Computed values

PBEsol run on migration of germanium in the plane of the coincidence interface between Cu(111) and the Ti-terminated (111) face of TiN, coincidence-site match of 4:3 surface cells, θ = 30°, TiN strain -2.4%, -2.4% (remark: the same calculation in r2SCAN missed its lab check; an idealized interface) finished: E_segr vs the solute in its ground-state site in bulk Cu (<0 = bound) = -0.54 eV
r2SCAN run on Co diffusion along the Σ9 (114)[1-10] symmetric tilt grain boundary in fcc Cu (remark: this method missed its lab check) finished: E_segr vs the solute in its ground-state site in bulk Cu (<0 = bound) = 0.00 eV